First-principles data

Task: estimate the r2SCAN+rVV10 result for a single Si atom on freestanding graphene with a pore formed by removing one C₆ ring and replacing the 6 edge atoms with N (remark: barely checked against measurements).
Answer: binding energy Eb at the lowest-energy site (with respect to the isolated atom, positive for binding) 5.08 eV

Task: estimate the RPBE on rescaled r2SCAN geometries result for the Al-F pair (Al on Mo's site and F off-centre on a vacant Mo site) in Mo (Im-3m) (108-site supercell) (remark: the same calculation in r2SCAN missed its lab check on indium's pairs in Cu and Ag; may include binding to the vacancy beside F).
Answer: maximum binding energy among the configurations examined (attraction positive) 0.255 eV

Task: estimate the r2SCAN+rVV10 result for single Sc adatom on a free-standing pristine 1T-PtS2 monolayer (remark: this method missed its lab check).
Answer: E_ads at the most favorable site, referenced to the isolated atom, positive for binding 6.11 eV, relative energy of the permeation transition state (reference: isolated atom) -3.91 eV, adsorption energy at the most stable site relative to bulk Sc, negative if more stable than the bulk -1.92 eV and transition-state energy for passing through the sheet, relative to bulk Sc 0.29 eV

Q: What does rev-vdW-DF2 on r2SCAN+rVV10 geometries give for an isolated Mo atom on suspended defect-free single-layer 2H-MoS2, strained 4% biaxially in tension (remark: the same calculation in r2SCAN+rVV10 missed its lab check)?
A: The E_ads at the most favorable site, referenced to the isolated atom, positive for binding is 3.89 eV.

Q: What does r2SCAN+rVV10 on rev-vdW-DF2 geometries give for single Fe atom on unsupported 1H-phase TaS2 monolayer with one substitutional O at an upper-face S site (remark: this method missed its lab check; noisy, as this method makes the sheet falsely magnetic)?
A: The E_ads at the most favorable site, referenced to the isolated atom, positive for binding is 3.67 eV and the relative energy of the deepest site (zero: adatom on pristine sheet) is 0.29 eV.

Task: estimate the HSE06+rVV10 on r2SCAN+rVV10 geometries result for one Ti atom on free-standing pristine monolayer 1H-WS2 (remark: the same calculation in r2SCAN+rVV10 missed its lab check; a lower state that displaces an atom of the sheet isn't counted).
Answer: E_ads at the most favorable site, referenced to the isolated atom, positive for binding 1.65 eV

Task: estimate the rev-vdW-DF2 on r2SCAN+rVV10 geometries result for single Ir atom on freestanding 1H-MoSe2 monolayer with an Se divacancy formed by removing the top and bottom Se atoms of one column (remark: the same calculation in r2SCAN+rVV10 missed its lab check).
Answer: E_ads at the most favorable site, referenced to the isolated atom, positive for binding 5.71 eV, relative energy of the permeation transition state (reference: isolated atom) -5.21 eV, relative energy of the deepest site (zero: adatom on pristine sheet) -2.55 eV and relative energy of the pass-through transition state (zero: adatom on pristine sheet) -2.05 eV

Q: What does PBEsol on rescaled r2SCAN geometries give for the C-H interstitial pair in cubic Ir (iridium) (Fm-3m) (108-site supercell, 4.70 Å apart, sharing no host neighbours, C beside 6 Ir, H beside 6 Ir) (remark: not checked against measurements)?
A: The binding energy (positive for attraction) is -0.018 eV.

Task: estimate the r2SCAN+rVV10 result for lone gallium atom on a free-standing one-layer 1T-PtS2 membrane with one missing S atom in the top face (remark: this method missed its lab check; may not be converged; a lower state that displaces an atom of the sheet isn't counted).
Answer: E_ads at the most favorable site, referenced to the isolated atom, positive for binding 3.25 eV, adsorption energy at the most stable site relative to bulk Ga, negative if more stable than the bulk -0.21 eV and relative energy of the deepest site (zero: adatom on pristine sheet) -1.44 eV

Task: estimate the DFT-r2SCAN result for the N-S pair, with N interstitial and S substituting off-center for Al, in cubic Al (aluminum) (Fm-3m) (108-site supercell, 3.15 Å apart, sharing no host neighbours, N beside 4 Al, S beside 3 Al) (remark: not checked against measurements; may include binding to the vacancy beside S).
Answer: binding energy (positive for attraction) 0.475 eV

Q: What does RPBE on r2SCAN+rVV10 geometries give for free-standing h-BN monolayer with one B vacancy and one Mn adatom, at 2% biaxial tensile strain (remark: the same calculation in r2SCAN+rVV10 missed its lab check)?
A: The E_ads at the most favorable site, referenced to the isolated atom, positive for binding is 7.60 eV and the relative energy of the permeation transition state (reference: isolated atom) is -7.04 eV.

Q: What does r2SCAN+rVV10 give for single Mo adatom on a free-standing pristine 1T-ZrS2 monolayer (remark: this method missed its lab check; may not be converged)?
A: The E_ads at the most favorable site, referenced to the isolated atom, positive for binding is 3.56 eV, the relative energy of the permeation transition state (reference: isolated atom) is -0.93 eV, the adsorption energy at the most stable site relative to bulk Mo, negative if more stable than the bulk is 2.43 eV and the transition-state energy for passing through the sheet, relative to bulk Mo is 5.06 eV.

Q: What does PBEsol on rescaled r2SCAN geometries give for a pair of nitrogen interstitials in cubic Cu (copper) (Fm-3m) (108-site supercell, 3.71 Å apart, sharing 1 host neighbour, each N beside 6 Cu) (remark: not checked against measurements)?
A: The binding energy (positive for attraction) is 0.124 eV.

Q: What does rev-vdW-DF2 on r2SCAN+rVV10 geometries give for one Ni atom on unsupported monolayer h-BN with a hole formed by removing one N and its three neighbours, its 6 rim atoms replaced with O (remark: the same calculation in r2SCAN+rVV10 missed its lab check)?
A: The E_ads at the most favorable site, referenced to the isolated atom, positive for binding is 0.53 eV, the relative energy of the permeation transition state (reference: isolated atom) is -0.22 eV, the relative energy of the deepest site (zero: adatom on pristine sheet) is 0.59 eV and the relative energy of the pass-through transition state (zero: adatom on pristine sheet) is 0.89 eV.

Task: estimate the r2SCAN+rVV10 result for single Co atom on free-standing graphene with a six-atom vacancy (one ring removed) whose 6 edge atoms are each terminated by one F (remark: this method missed its lab check; a lower state that displaces an atom of the sheet isn't counted).
Answer: E_ads at the most favorable site, referenced to the isolated atom, positive for binding 1.04 eV, adsorption energy at the most stable site relative to bulk Co, negative if more stable than the bulk 3.85 eV and relative energy of the deepest site (zero: adatom on pristine sheet) -0.22 eV

Task: estimate the RPBE on r2SCAN+rVV10 geometries result for lone niobium atom on a free-standing one-layer 1T-PtSe2 membrane with one missing Se atom in the top face (remark: the same calculation in r2SCAN+rVV10 missed its lab check; a lower state that displaces an atom of the sheet isn't counted).
Answer: E_ads at the most favorable site, referenced to the isolated atom, positive for binding 5.34 eV

Q: What does rev-vdW-DF2 give for V (single atom) / free-standing pristine 1L 1H-NbS2 (remark: the same calculation in r2SCAN+rVV10 missed its lab check)?
A: The E_ads at the most favorable site, referenced to the isolated atom, positive for binding is 5.92 eV, the relative energy of the permeation transition state (reference: isolated atom) is -3.29 eV, the adsorption energy at the most stable site relative to bulk V, negative if more stable than the bulk is -0.35 eV and the transition-state energy for passing through the sheet, relative to bulk V is 2.27 eV.

Task: estimate the rev-vdW-DF2 on r2SCAN+rVV10 geometries result for isolated Bi atom on substrate-free 1H-MoS2 single layer with two side-by-side through-thickness S divacancies (remark: the same calculation in r2SCAN+rVV10 missed its lab check).
Answer: E_ads at the most favorable site, referenced to the isolated atom, positive for binding 3.16 eV, relative energy of the permeation transition state (reference: isolated atom) 0.47 eV, relative energy of the deepest site (zero: adatom on pristine sheet) -2.76 eV and relative energy of the pass-through transition state (zero: adatom on pristine sheet) 0.88 eV

Q: What does HSE06+rVV10 on r2SCAN+rVV10 geometries give for V (single atom) / free-standing pristine 1L 1H-MoSe2 (remark: the same calculation in r2SCAN+rVV10 missed its lab check)?
A: The E_ads at the most favorable site, referenced to the isolated atom, positive for binding is 1.98 eV.

Q: What does RPBE on r2SCAN+rVV10 geometries give for one V atom on free-standing monolayer 1H-MoS2 with a vacancy of one Mo and all its six S neighbours (remark: the same calculation in r2SCAN+rVV10 missed its lab check; the empty opening is metastable; a lower state that displaces an atom of the sheet isn't counted)?
A: The E_ads at the most favorable site, referenced to the isolated atom, positive for binding is 5.86 eV and the relative energy of the deepest site (zero: adatom on pristine sheet) is -3.84 eV.

Task: estimate the r2SCAN+rVV10 result for single Mo adatom on a free-standing pristine 1T-SnS2 monolayer (remark: this method missed its lab check; may not be converged).
Answer: E_ads at the most favorable site, referenced to the isolated atom, positive for binding 5.94 eV, relative energy of the permeation transition state (reference: isolated atom) -2.25 eV, adsorption energy at the most stable site relative to bulk Mo, negative if more stable than the bulk 0.05 eV and transition-state energy for passing through the sheet, relative to bulk Mo 3.74 eV

Q: What does HSE06+rVV10 on r2SCAN+rVV10 geometries give for one Cr atom on free-standing monolayer 1H-WSe2 with one W vacancy (remark: the same calculation in r2SCAN+rVV10 missed its lab check)?
A: The E_ads at the most favorable site, referenced to the isolated atom, positive for binding is 8.39 eV and the relative energy of the deepest site (zero: adatom on pristine sheet) is -7.64 eV.

Q: What does rev-vdW-DF2 on r2SCAN+rVV10 geometries give for an isolated Al atom on suspended defect-free single-layer 2H-WSe2, strained 4% biaxially in tension (remark: the same calculation in r2SCAN+rVV10 missed its lab check)?
A: The E_ads at the most favorable site, referenced to the isolated atom, positive for binding is 1.14 eV and the relative energy of the permeation transition state (reference: isolated atom) is 0.26 eV.

Q: What does HSE06+rVV10 on r2SCAN+rVV10 geometries give for one Pd atom on free-standing monolayer 1H-MoS2 with two S vacancies, one in each face and as close as they can be (remark: the same calculation in r2SCAN+rVV10 missed its lab check)?
A: The E_ads at the most favorable site, referenced to the isolated atom, positive for binding is 3.93 eV, the relative energy of the permeation transition state (reference: isolated atom) is -0.10 eV, the relative energy of the deepest site (zero: adatom on pristine sheet) is -1.78 eV and the relative energy of the pass-through transition state (zero: adatom on pristine sheet) is 2.06 eV.

Q: What does rev-vdW-DF2 on r2SCAN+rVV10 geometries give for one Ru atom on free-standing monolayer h-BN with a six-atom hole (one ring) (remark: the same calculation in r2SCAN+rVV10 missed its lab check)?
A: The E_ads at the most favorable site, referenced to the isolated atom, positive for binding is 6.48 eV and the relative energy of the deepest site (zero: adatom on pristine sheet) is -5.32 eV.

Task: estimate the HSE06+rVV10 on r2SCAN+rVV10 geometries result for one Al atom on free-standing pristine monolayer h-BN, at 2% biaxial tension (remark: the same calculation in r2SCAN+rVV10 missed its lab check).
Answer: E_ads at the most favorable site, referenced to the isolated atom, positive for binding 0.35 eV and relative energy of the permeation transition state (reference: isolated atom) 5.48 eV

Q: What does r2SCAN+rVV10 on rev-vdW-DF2 geometries give for Ga (single atom) / free-standing pristine 1L 1H-NbS2 (remark: this method missed its lab check; noisy, as this method makes the sheet falsely magnetic)?
A: The E_ads at the most favorable site, referenced to the isolated atom, positive for binding is 3.22 eV and the relative energy of the permeation transition state (reference: isolated atom) is 1.10 eV.

Q: What does r2SCAN+rVV10 give for one Ag atom on a free-standing GaS monolayer missing one S atom from its upper face (remark: this method missed its lab check)?
A: The E_ads at the most favorable site, referenced to the isolated atom, positive for binding is 2.08 eV, the relative energy of the permeation transition state (reference: isolated atom) is 0.19 eV, the adsorption energy at the most stable site relative to bulk Ag, negative if more stable than the bulk is 1.09 eV, the transition-state energy for passing through the sheet, relative to bulk Ag is 3.35 eV, the relative energy of the deepest site (zero: adatom on pristine sheet) is -1.55 eV and the relative energy of the pass-through transition state (zero: adatom on pristine sheet) is 0.72 eV.

Task: estimate the r2SCAN+rVV10 result for one Se atom on free-standing graphene with a six-atom hole (one ring) (remark: barely checked against measurements).
Answer: binding energy Eb at the lowest-energy site (with respect to the isolated atom, positive for binding) 6.72 eV

Task: estimate the rev-vdW-DF2 on r2SCAN+rVV10 geometries result for a lone Cu atom on free-standing graphene with a single C vacancy, strained by +4% biaxially (remark: the same calculation in r2SCAN+rVV10 missed its lab check).
Answer: E_ads at the most favorable site, referenced to the isolated atom, positive for binding 4.67 eV, relative energy of the permeation transition state (reference: isolated atom) -4.09 eV, relative energy of the deepest site (zero: adatom on pristine sheet) -4.14 eV and relative energy of the pass-through transition state (zero: adatom on pristine sheet) -3.57 eV

Q: What does HSE06+rVV10 on r2SCAN+rVV10 geometries give for Cs (single atom) / free-standing 1L h-BN with tetravacancy (1 B + 3 adjacent atoms missing) (remark: the same calculation in r2SCAN+rVV10 missed its lab check)?
A: The E_ads at the most favorable site, referenced to the isolated atom, positive for binding is 0.90 eV, the relative energy of the permeation transition state (reference: isolated atom) is 5.62 eV, the relative energy of the deepest site (zero: adatom on pristine sheet) is -0.62 eV and the relative energy of the pass-through transition state (zero: adatom on pristine sheet) is 5.90 eV.

Task: estimate the rev-vdW-DF2 on r2SCAN+rVV10 geometries result for one Ir atom on free-standing monolayer h-BN with a six-atom hole (one ring) (remark: the same calculation in r2SCAN+rVV10 missed its lab check).
Answer: E_ads at the most favorable site, referenced to the isolated atom, positive for binding 7.34 eV and relative energy of the deepest site (zero: adatom on pristine sheet) -6.34 eV